Within r²SCAN, IrP₃O₉ [Cc] is found to have a K_0 of 66 GPa.
Within r2SCAN+U, a (111)-oriented surface of calcium copper oxide (CaCu₃O₄) [Pm-3n] is found to have a surface energy γ of 1.3 J/m^2.
Within r²SCAN, thallium palladium tin selenide (Tl₂PdSnSe₄) [I4/mcm] is found to have a shear modulus of 12 GPa and a Young modulus of 31 GPa.
rubidium copper tantalum selenide (Rb₂CuTaSe₄) [Fddd] was studied in HSE06, where its calculated electronic band gap equals 2.4 eV.